Zn5Se4S in P3m1
functional: r²SCAN shifted to the HSE06 gap
calculated onset energy in excess of the band gap E<sub>g</sub>: 0.10 eV
threshold energy for direct absorption of 10 per micrometer: 4.01 eV
direct absorption coefficient at 589 nm: 0.00 per μm
ideal solar cell efficiency for a 0.5 μm thick absorber with direct absorption only: 10.8 %